Computed values

Formula; Space group; Case; Method; Result; expt.
CuFe2O4; Pnma; -; r2SCAN+U; mass density 5.43 g/cm³; CuFe2O4 (tetragonal spinel, I41/amd): density = 5.38 g/cm³
ZrAu2Al2; F-43m; -; r2SCAN meta-GGA; "mass density 10.11 g/cm³; energy relative to the most stable decomposition products 136 meV per atom; cohesive energy of the solid 4.41 eV/atom; D(E_F) 0.24 per eV per atom"; -
V2AuGe; I-4m2; -; r2SCAN meta-GGA; "mass density 10.04 g/cm³; energy relative to the most stable decomposition products 255 meV per atom; cohesive energy of the solid 4.23 eV/atom; D(E_F) 0.80 per eV per atom"; -
CrNbSe4; P3m1; -; r2SCAN+rVV10; "mass density 5.88 g/cm³; energy relative to the most stable decomposition products 48 meV per atom; cohesive energy of the solid 4.37 eV/atom; D(E_F) 0.42 per eV per atom"; -
RbCuC2; P4/mmm; -; r2SCAN meta-GGA; "mass density 2.89 g/cm³; cohesive energy of the solid 4.73 eV/atom"; -
GeSi2O2; C2; -; r2SCAN meta-GGA; "mass density 3.11 g/cm³; energy relative to the most stable decomposition products 69 meV per atom; cohesive energy of the solid 5.52 eV/atom"; -
Zr3CoZn; Cmmm; -; r2SCAN meta-GGA; "mass density 7.08 g/cm³; energy relative to the most stable decomposition products 50 meV per atom; cohesive energy of the solid 4.86 eV/atom; D(E_F) 0.96 per eV per atom"; -
Cu3VS3; C2/m; -; r2SCAN+rVV10; "mass density 5.19 g/cm³; cohesive energy of the solid 4.32 eV/atom; D(E_F) 0.392 per eV per atom"; -
Cu3GaO6; P-3m1; -; r2SCAN meta-GGA; "mass density 5.81 g/cm³; energy relative to the most stable decomposition products 138 meV per atom; cohesive energy of the solid 4.01 eV/atom"; -
TiGe; Pnma; spin-unpolarized; r2SCAN meta-GGA; "mass density 6.28 g/cm³; cohesive energy of the solid 4.91 eV/atom; D(E_F) 0.217 per eV per atom"; TiGe (orthorhombic, Pmm2): density = 5.86 g/cm³
HfWN3; Pnma; -; r2SCAN meta-GGA; "mass density 13.36 g/cm³; energy relative to the most stable decomposition products 133 meV per atom; cohesive energy of the solid 6.81 eV/atom; D(E_F) 0.25 per eV per atom"; -
Rb3Y2(AsO4)3; C2/c; -; r2SCAN meta-GGA; "mass density 4.51 g/cm³; energy relative to the most stable decomposition products 24 meV per atom; cohesive energy of the solid 4.97 eV/atom"; -